At the HSE06 hybrid DFT level, ThTaN3 (Pnma) shows a calculated bandgap of 1.5 eV.
According to r²SCAN+rVV10, Pt2Sc7Te2 (Imm2, no. 44) has a theoretical density of 6.52 g/cm³, a formation energy with respect to competing phases of 2 meV atom⁻¹, a crystal binding energy relative to isolated atoms of 5.31 eV per atom and a N(EF) of 0.74 per eV per atom.
At the r2SCAN meta-GGA level, As4BePb2Zn (I-4, no. 82) shows a formation energy from the elements of -0.1 eV per atom.
According to r²SCAN+rVV10, HfMo2 (P63/mmc) has a modulus of elasticity in shear of 69 GPa and a modulus of elasticity of 187 GPa.
According to Boltzmann equation in r²SCAN, Dy2Pt2O7 (Fd-3m) has a relative coherence contribution to the lattice thermal conductivity at 300 K (BTE, r2SCAN) of 2.13 %, an anisotropy factor κ_lat(max)/κ_lat(min) at T = 300 K from the BTE with the r2SCAN meta-GGA of 1.00, a smallest principal value of the lattice thermal conductivity tensor at 300 K calculated with the r²SCAN functional of 17.06 W/(m K), a mean relative spectral width of the phonon modes at 300 K from Boltzmann transport theory at the r²SCAN level of 1.38 % and a r2SCAN BTE lattice thermal conductivity at 300 K, averaged over x, y and z of 17.06 W/(m K).
At the r2SCAN meta-GGA level, CsH2PO2 (Pnma) shows a theoretical density of 2.96 g/cm³, a formation energy with respect to competing phases of 41 meV atom⁻¹ and a crystal binding energy relative to isolated atoms of 3.85 eV per atom.
According to r2SCAN meta-GGA, a (101)-oriented Ge3V5 surface (I4/mcm, no. 140) has a γ_surf of 1.8 J/m^2.
According to r2SCAN meta-GGA, AlCa2O5Ti (Ima2, no. 46) (remark: the magnetic order is undecided) has a highest magnetic moment on any atom of 0.64 μB, a magnetic polarization J of 0.11 T, a magnitude of the spin polarization at the Fermi level of 94 % and a magnetic energy difference ΔE = E_other − EFM (lowest-energy other order) of 0.0 meV per magnetic atom.
According to r2SCAN meta-GGA, cubic Laves phase Al2Gd has a cell volume per atom of 20 Å³/atom.
According to r2SCAN meta-GGA, Be5Se2Te3 (I-4m2, no. 119) has a formation energy from the elements of -0.6 eV per atom.
At the HSE06+D3, of the electrons alone, at long wavelengths level, InSe (R3m) shows an optical index n of 2.706 and a double refraction of 0.027.
According to r2SCAN meta-GGA, spinel cadmium indium sulfide has a lattice thermal conductivity κa at 300 K from r2SCAN BTE calculations of 5.84 W/(m K), a lattice thermal conductivity along the b axis at 300 K (BTE, r2SCAN) of 5.84 W/(m K), a lattice contribution to the c-axis thermal conductivity at 300 K from Boltzmann transport theory at the r2SCAN level of 5.84 W/(m K), a mean free path above which phonons carry half of the heat at 300 K (Boltzmann transport, r²SCAN) of 161.0 nm, an average lattice thermal conductivity κL at 300 K without isotope scattering (Boltzmann transport equation, r2SCAN) of 5.88 W/(m K) and a 4-phonon to total scattering rate ratio for heat-carrying modes (phonon BTE, r2SCAN, 300 K) of 9.6 %.
At the r²SCAN+rVV10 level, Ba3CeS7 (Imm2, no. 44) shows a cell volume per atom of 28 Å³/atom.
At the r²SCAN+rVV10 level, a (110)-oriented BeHg4S5 surface (I-4, no. 82) shows a γ_surf of 0.5 J/m^2.
At the r2SCAN meta-GGA level, Cu2Ta4O11 (C2/c) shows a modulus of elasticity in shear of 62 GPa and a modulus of elasticity of 170 GPa.
At the r2SCAN meta-GGA level, tetragonal zirconia shows a phonon thermal conductivity κph in the direction where it is highest, from the Boltzmann equation with r2SCAN at 300 K of 6.00 W/(m K).